an extra Pt atom in amorphous Ru50Ta50 (relaxed from the largest voids, mean over sites) was studied in PBEsol on r2SCAN geometries (remark: the same calculation in r2SCAN missed its lab check; a learned potential made the glass; single hops understate the barrier to diffusion), where its migration barrier of the lowest-energy single hop, relative to its starting site equals 1.46 eV.
an excess Si atom in non-crystalline Ni₆₀Nb₄₀ (geometry-optimized from the largest cavities, site average) was studied in PBEsol on r2SCAN geometries (remark: the same calculation in r2SCAN missed its lab check; a learned potential made the glass; single hops understate the barrier to diffusion), where its migration barrier of the lowest-energy single hop, relative to its starting site equals 1.40 eV.
Within DFT-r2SCAN, an extra Re atom in amorphous ZrB2 (relaxed from the largest voids, mean over sites) (remark: this method missed its lab check; a learned potential made the glass; single hops understate the barrier to diffusion) is found to have a migration barrier of the lowest-energy single hop, relative to its starting site of 3.02 eV and a saddle-point solution energy of the lowest-barrier hop vs. bulk Re of 3.04 eV.
Within DFT-r2SCAN, an extra In atom in amorphous W50Si20N30 (relaxed from the largest voids, mean over sites) (remark: this method missed its lab check; a learned potential made the glass; the glass settled further at some sites; other atoms move most in some hops; single hops understate the barrier to diffusion) is found to have a migration barrier of the lowest-energy single hop, relative to its starting site of 2.00 eV.
an excess Bi atom in non-crystalline Hf₄₁Si₁₁N₄₈ (geometry-optimized from the largest cavities, site average) was studied in PBEsol on r2SCAN geometries (remark: the same calculation in r2SCAN missed its lab check; a learned potential made the glass; single hops understate the barrier to diffusion), where its migration barrier of the lowest-energy single hop, relative to its starting site equals 1.16 eV and its saddle-point solution energy of the lowest-barrier hop vs. bulk Bi equals 2.76 eV.
an extra Be atom in amorphous Ru72B28 (relaxed from the largest voids, mean over sites) was studied in RPBE on r2SCAN geometries (remark: the same calculation in r2SCAN missed its lab check; a learned potential made the glass; single hops understate the barrier to diffusion), where its migration barrier of the lowest-energy single hop, relative to its starting site equals 1.16 eV.
an excess V atom in non-crystalline W₃₆Si₁₄N₅₀ (geometry-optimized from the largest cavities, site average) was studied in RPBE on r2SCAN geometries (remark: the same calculation in r2SCAN missed its lab check; a learned potential made the glass; the glass settled further at some sites; single hops understate the barrier to diffusion), where its migration barrier of the lowest-energy single hop, relative to its starting site equals 1.22 eV and its saddle-point solution energy of the lowest-barrier hop vs. bulk V equals 0.83 eV.
Within DFT-r2SCAN, an extra Mg atom in amorphous Ni60Nb40 (relaxed from the largest voids, mean over sites) (remark: this method missed its lab check; a learned potential made the glass; other atoms move most in some hops; single hops understate the barrier to diffusion) is found to have a migration barrier of the lowest-energy single hop, relative to its starting site of 1.59 eV.